First-principles data

We ran r2SCAN+D3(BJ) on trigonal Se6 Sn2 Zr1 (P-3m1, #164) and found that its formation energy is -0.8 eV/atom.